DFT results

Hf2ZrCN2 (I4/mmm) by DFT (PBEsol) → length of lattice vector a 3.218 angstrom, unit-cell parameter c 13.73 angstrom
K2TaNbO6 (P4/mmm, #123), titanium substitutional on tantalum, substitution level 1/4 by MACE-MPA-0 (machine-learned potential) → energy of substitution 1.59 eV
C16 Zr2Fe, neutral iron self-interstitial, 24-atom simulation cell, Fe-rich chemical potentials by DFT-LDA (remark: doubtful: it includes the strain energy of another functional's geometry) → defect formation enthalpy ΔH_f 0.24 eV
C11b Cr2Al (I4/mmm, #139) by DFT (PBEsol) → length of lattice vector a 2.926 angstrom, unit-cell parameter c 8.581 angstrom [experimental value: a = 3, c = 8.63 Å (C11)]